DFT results

We ran rVV10 on TlSbSTe (Pmm2, no. 25) and found that its formation energy per atom is -0.2 eV per atom. When In2AlP2As (Imm2) is calculated with LDA, the formation energy per atom is -0.3 eV per atom.